Calculated properties

| Crystal | Symmetry | System | Theory | Remark | Energy of formation [eV per atom] | experiment |
|---|---|---|---|---|---|---|
| Na4CuI5 | R-3m | - | hybrid DFT (HSE06) | - | -1.19 | - |
| CrSi6V2 | C222, #21 | - | PET-OMat-S (machine-learned potential) | - | -0.43 | - |
| MgSe2Zr | P63/mmc, #194 | - | DFT (PBEsol) | - | -1.29 | - |
| Ba2O4V | I4/mmm, #139 | - | hybrid DFT (HSE06) | - | -2.82 | - |
| B2MoO6Sn | R-3, #148 | - | DFT (r2SCAN) | - | -2.09 | - |
| SrTaB4 | P6/mmm | - | hybrid DFT (HSE06) | doubtful: it includes the strain energy of another functional's geometry | -0.41 | - |
| Cd2MgTe3 | C222, #21 | C222-ordered, unlike-pair fraction 13% | WC | doubtful: it includes the strain energy of another functional's geometry | -0.45 | - |
| PtRh5 | P-62m, #189 | - | DFT (PBEsol) | - | 0.04 | - |
| MgLaIrGe2 | C2 | - | DFT (r2SCAN) | - | -0.71 | - |
| Ti3V2C3N2 | I4/mmm | - | MACE-MPA-0 (machine-learned potential) | - | -1.06 | - |
| Cu2Te3Zr | Imm2, #44 | - | DFT (PBEsol) | - | -0.22 | - |
| LaMg2Sr | Fm-3m, #225 | - | WC | - | -0.04 | - |
| PbSrTe2 | P4/mmm, #123 | - | DFT (PBEsol) | - | -1.05 | - |
| Al5IrMo4 | P4/mmm, #123 | - | PET-OMat-S (machine-learned potential) | - | -0.20 | - |
| HfO6Pd2 | P-31m, #162 | - | RPA@r2SCAN | - | -1.44 | - |
| Ca2Rh3Zn | R-3m, #166 | - | PET-MAD-S 1.6 (machine-learned potential) | - | -0.53 | - |
| Cl6Li2RbY | R-3, #148 | - | SevenNet-l3i5 (machine-learned potential) | - | -2.10 | - |
| CuHg2InS4 | Cm, #8 | - | DFT-LDA | doubtful: it includes the strain energy of another functional's geometry | -0.40 | - |
| Cl6Li2Ti | P-31m, #162 | - | vdW-DF-C09 | - | -2.15 | - |
| Fe3Zn | R-3m, #166 | ferromagnetically ordered | MS-PBEl | doubtful: it includes the strain energy of another functional's geometry | 0.09 | - |
| Y3CuAg2Sn3 | P-62m | - | DFT (r2SCAN) | - | -0.55 | - |
| LiNbRuSi | F-43m, #216 | - | RPA@r2SCAN | doubtful: it includes the strain energy of another functional's geometry | -0.51 | - |
| Na2O | Pnma, #62 | - | DFT (PBEsol) | - | -1.18 | Na2O (Fm-3m): formation enthalpy = -419.98 kJ/mol (298 K) |
| GaInNa2Te4 | I-42m, #121 | - | PET-OMAD-S (machine-learned potential) | - | -0.49 | - |
| Si4TaV2W4Zr | Amm2, #38 | - | PET-MAD-S 1.6 (machine-learned potential) | - | -0.38 | - |
| Cd12V | Im-3, #204 | - | MACE-MPA-0 (machine-learned potential) | - | 0.08 | - |
| Pb5Zn2Se2Te5 | R3m | - | DFT (PBEsol) | - | -0.33 | - |
| Co2Cu2Fe3 | C2/m, #12 | - | MACE-MPA-0 (machine-learned potential) | - | 0.10 | - |
| AuGeHfSi | P4/nmm, #129 | - | hybrid DFT (HSE06) | doubtful: it includes the strain energy of another functional's geometry | -0.34 | - |
| CoPdTi2 | Pm, #6 | - | RPA@r2SCAN | doubtful: it includes the strain energy of another functional's geometry | -0.36 | - |
| Cu2Mn2NiO6 | R3, #146 | - | TM | doubtful: it includes the strain energy of another functional's geometry | -1.17 | - |
| In2LaO6Y | P4/mmm, #123 | - | SCAN | doubtful: it includes the strain energy of another functional's geometry | -2.40 | - |